Simulation summary

Tl₃Au₄Te₃ (P-1, triclinic) / r2SCAN+rVV10 / magnetic moment: 0.00 μB per atom
Sc₂CoNiGa₂ (P2₁/m, monoclinic), spin-restricted / PBE / E_form: -0.59 eV atom⁻¹
hexagonal K₂CrF₆ / r2SCAN+rVV10 (remark: the crystal is unstable) / F₂ release energy: 4.33 eV per molecule
TiP₂O₆ (R-3, rhombohedral) / r2SCAN / computed energy band gap: 2.75 eV
LiLu₂Cl₆ (C2/m, monoclinic) / r2SCAN / computed direct band gap: 0.81 eV
Na₂PdP (R3m, rhombohedral) / PBEsol / density ρ: 3.97 g cm⁻³ / electronic density of states at the Fermi level N(E_F): 0.37 per eV per atom
Li₅Ni₃Ga₄ (P-3m1, trigonal) / r2SCAN / E_form: -0.33 eV atom⁻¹
Li₂WO₄-IV (C2/c, monoclinic) / PBE / magnetic moment: 0.00 μB per atom